Simulation summary

| Formula | Space group | Case | Functional | Remark | Result |
|---|---|---|---|---|---|
| a-In-Zn-O (cation ratio In:Zn = 5:1) | - | In atom (with a share of the trapped electrons; neighbours O at 2.08, 2.08 and 2.15 Å; nearest metal In at 2.97 Å; 2.36 Å from the defect) at an O vacancy holding one H (charge -1; as H on metal; the missing O was bonded to 4 In; nearest metals In at 1.7 Å, In at 2.4 Å, In at 2.4 Å, In at 2.8 Å and Zn at 3.4 Å) | LAK ΔSCF on r²SCAN geometries | not checked against measurements; a learned potential made the glass; metals trap two of the electrons, and in HSE06 such forms are almost never as stable as charge +1; without the cell's charged background, about 0.2 eV higher per unit of positive charge | In 3d chemical shift in binding energy, referenced to the average of all In sites in the defect-free film -0.31 eV |
| F-modified a-HfO2 (O → 2 F, 7.5 per nm²), initially bare | - | recoil ejection of HfF from the surface, HfF given 8.571 eV along the outward surface normal as one unit, bound by 6 Hf-F bonds, Hf 1.82 Å beneath the top atom, 1.19 nm² cell, T = 0 K, one MD run, leaving fragment counted as the kicked atoms and any ligands that stayed on them, without those that detached | r²SCAN molecular dynamics | may be off, as the trajectory didn't conserve energy well; a learned potential made the glass | restoring (binding) force on the ejecting fragment at 344.33 fs -0.19 eV/Å; restoring (binding) force on the ejecting fragment at 425.33 fs 0.39 eV/Å |
| ordered Hf0.5Zr0.5O2 | Pc | point defect C_{O}, on the O site with 2 Hf + 2 Zr neighbours at a mean 2.19 Å, and after electron capture on the O site with 2 Hf + 2 Zr neighbours at a mean 2.19 Å, net spin 0 μB at charge +4 and 1 μB at charge +3, metastable at charge +3 | r2SCAN | it has rearranged away from the named sites; the host also self-traps holes; such values missed their lab check | emission FWHM at 0 K for hole capture in charge state +3 0.47 eV |
| gas-phase ligand exchange Rh(EtCp)(cod) + AlCl3 → Rh(cod)Cl + Al(EtCp)Cl2 | - | cod: 1,5-cyclooctadiene | PW6B95-D3(BJ)//ωB97X-D3(BJ) | not checked against measurements | ΔH of reaction at 298 K 113.7 kJ mol⁻¹ |
| CuCl2(001) | - | reaction Cu* + 2 Cl* + 2 PF3(g) → Cu vacancy + CuCl2(PF3)2(g) at a top Cu atom (originally bonded to 4 Cl), 1.67 nm² cell | r²SCAN+rVV10 | not checked against measurements; a lower magnetic state may exist | net reaction energy per atom removed 2.15 eV |
| hexagonal boron nitride | - | Mg_{B}–H_{i} complex, at the measured lattice, charge -1, spin 1/2, about Cs symmetry, nucleus: N with 3 B at 1.45 to 1.51 Å and 1 Mg at 2.25 Å, 1.51 Å from the atom with the most spin | r²SCAN on HSE06 geometries | this charge is never the stable one | net spin within the atom's Voronoi cell 0.043 electrons |
| initially bare α-Al2O3(1-102), after replacing 4.1 O per nm² by S | - | surface area of 1.22 nm² per cell | r²SCAN+rVV10 | - | total number of ruptured back bonds in the cell 0 |
| 6-cation-layer free-standing (0001) slab of hexagonal wurtzite ZnO (P63mc) | - | 2×2 supercell, 3 Cl⁻ adsorbed on the positive surface and as many H⁺ on the negative surface per 36 Å² cell | PBEsol on r²SCAN+rVV10 geometries | not checked against measurements; unsure, as the film's gap is nearly or fully closed in r2SCAN+rVV10; includes the effect of the field from its faces' net charge | surface excess energy per unit area relative to the parent crystal and gaseous HCl at 0 K, averaged over both sides 0.312 J/m²; E − E(bulk P63mc wurtzite + free HCl) at 0 K 58.7 meV per cation |
| wurtzite AlN | P63mc | C on N's site next to Ge on Al's site, charge +1, spin 1/2, about Cs symmetry, nucleus: N with 4 Al at 1.86 to 1.91 Å, 3.15 Å from the atom with the most spin, mean of 2 alike | PBEsol on HSE06 geometries | the sign means little, as η is near 1 | ¹⁴N NQCC 0.22 MHz |
| gaseous Hf(allyl)(NMe2)3 | - | name: (allyl)tris(dimethylamido)hafnium | r²SCAN-D4//ωB97X-D3(BJ) | not checked against measurements | first vertical ionization energy 6.65 eV; adiabatic ionization energy 6.33 eV; EA (adiabatic) 0.14 eV; first VDE of the corresponding monoanion 0.87 eV |
| F-modified Si(100) (13.5 F nm⁻² added to the bare p(2×2) buckled-dimer reconstruction) | - | one impact of a neutral 25 eV Xe atom, normal incidence (θ = 0°), target point 0.1 Å from the highest Si atom, passing 1.30 Å from F 0.8 Å above the top and 1.50 Å from F 0.6 Å above the top, slab held at 0 K, at F_max on the projectile | r²SCAN+rVV10 on r²SCAN geometries | not checked against measurements; one trajectory, not a mean | potential energy relative to the slab at rest and the projectile at infinity 8.74 eV |
| As vacancy in the interfacial region of pseudomorphic In0.5Al0.5As on In0.5Ga0.5As(001) | - | 5.1 Å into In0.5Al0.5As from interface no. 1, site having 2 Al and 2 In atoms as bonding partners | HSE06 | one site in one model; this method missed its lab check | spacing of the (q/q−1) and (q+1/q) charge transition levels, U_eff = ε(q/q−1) − ε(q+1/q), at q = 0 -0.18 eV |
| Ga at the coincidence interface of Cu(111) with Si-terminated 3C-SiC(111) | - | one solute atom per 0.72 nm², matched at 13:9 surface cells, rotated by 13.9°, SiC strained by -1.4% and -1.4% | PBEsol | not checked against measurements; an idealized interface, with no sites tried inside the SiC | lowest segregation energy, referenced to a substitutional site in bulk Cu (negative values favour segregation) 0.00 eV |
| the reaction Si2Cl6* → SiCl2SiCl3* + Cl* on Ni/Si-terminated NiSi(111) precovered with 1.9 Me-amd per nm² | - | 1.54 nm² cell, Me-amd: N,N'-dimethylacetamidinate | harmonic transition-state theory on optB88-vdW//rev-vdW-DF2 | the same calculation in rev-vdW-DF2 missed its lab check on clean surfaces' barriers; the search may have missed a lower arrangement of the layer; may be too fast, as any rise to the separated fragments isn't counted | log10(k1/s⁻¹), forward step, T = 200 °C 7.8; log10(k1/s⁻¹), forward step, T = 300 °C 8.7; log10(k1/s⁻¹), forward step, T = 400 °C 9.3; log10 of the reactive sticking probability at 300 °C, assuming no blocking by the layer -0.7 |
| homogeneous gas-phase protolytic reaction between Ta(CH3O)4(OH) and H2O producing Ta(CH3O)3(OH)2 and CH3OH | - | - | transition-state theory with Eckart tunneling on ωB97M-V//ωB97X-D3(BJ) | this method missed its lab check on rates; overstated, as the saddle lies below the reactants | log10 of the per-collision reaction probability at 100 °C in the high-pressure limit -3.0; log10 of the per-collision reaction probability at 200 °C in the high-pressure limit -3.4; log10 of the per-collision reaction probability at 300 °C in the high-pressure limit -3.6; log10 of the per-collision reaction probability at 400 °C in the high-pressure limit -3.7 |
| zinc-blende Si0.5Ge0.5 | F-43m | point defect Ni_{Si}, ordered alloy, charge state -1, S = 1/2, approximately Cs symmetry | r²SCAN on HSE06 geometries | not the lowest state that a search found; not HSE06's ground state | summed spin population Σρ(Ge) 0.24 electrons; summed spin population Σρ(Ni) 0.58 electrons; summed spin population Σρ(Si) 0.18 electrons |
| boron ingress at the (100) face of copper | - | 1.7 B/nm², most stable surface site → most stable subsurface site within the top 2.15 Å | BEEF-vdW on rescaled rev-vdW-DF2 geometries | not checked against measurements | overall energy barrier without zero-point correction 0.45 eV |
| step MoO(OH)Cl2* → MoOCl2* + OH* on the tetragonal polymorph of MoSi2, (110) facet, Mo/Si-terminated | - | - | optB88-vdW//rev-vdW-DF2 | the same calculation in rev-vdW-DF2 missed its lab check | barrier height from the adsorbed reactant to the transition state 0.69 eV |
| homogeneous gas-phase protolytic reaction between SiHCl2I and HI producing SiCl2I2 and H2 | - | - | PW6B95-D3(BJ)//ωB97X-D3(BJ) | - | ΔH of reaction at 298 K -61.1 kJ mol⁻¹ |
| interstitial O atom in the vicinity of the a-Al2O3/a-InGaZn4O7 interface | - | interface 1, 6.7 Å deep in a-InGaZn4O7, charge +2 bonded to 2 O, charge -2 bonded to 1 Ga + 1 In + 2 Zn | HSE06 | one site in one model; the glass itself may hold the carrier; this method missed its lab check | E(0/-2) − EV, with EV of amorphous Al2O3 1.20 eV; CTL (0/-2) depth below the a-Al2O3 CBM 4.23 eV |
| 3C-silicon carbide | - | N_{C}–V_{Si} complex, 3C polytype, charge -1, spin 1, about C3v symmetry, nucleus: N with 3 Si at 1.77 Å, part of the defect, 3.43 Å from the atom with the most spin | HSE06 | - | ¹⁴N principal hyperfine coupling constant (smallest in magnitude) -1.58 MHz; ¹⁴N A-tensor eigenvalue of intermediate magnitude -1.58 MHz; principal ¹⁴N hyperfine coupling constant of largest magnitude -1.66 MHz; core contribution to A_iso(¹⁴N) -0.04 MHz |
| In-doped rocksalt ZnO with In on 8.33% of cation sites and charge-compensating cation vacancies on 4.17% | - | zero external stress, random alloy modelled by one Zn42In4O48 SQS | PBEsol | not checked against measurements | lattice parameter a 4.300 Å |
| reaction AlH(CH3)2* → Al(CH3)2* + H* on Al-terminated γ-TiAl(110) precovered with 10.2 CH3 per nm² | - | in-plane cell area 1.37 nm² | RPBE//rev-vdW-DF2 | this method puts whole depositions too far uphill; the surface itself rearranges; an adsorbed state may be short-lived; it may split as it lands; a bond is so stretched that an adsorbate may be little more than its pieces; the layer rearranges into a higher form than its reference, and a lower one may exist; the layer rearranges into a lower form than its reference; the layer has a lower arrangement that the search missed; may include a further rebuilding of the surface | reaction energy with each species adsorbed separately 1.02 eV |
| a shorted capacitor of polar (Pca21) HfO2 (111) between Pd(111) electrodes | - | 6 cation planes thick, fcc Pd strained to fit the film, abrupt single-domain model, polarization counted from cubic fluorite | PBEsol with a finer k-mesh on r²SCAN+rVV10 geometries | the same calculation in HSE06 missed its lab check | Φn (P pointing away from the interface) 2.36 eV; electron SBH at the interface on the head side of the polarization vector 2.21 eV; hole SBH at the interface on the tail side of the polarization vector 1.99 eV; hole injection barrier at the electrode to which the polarization points 2.15 eV |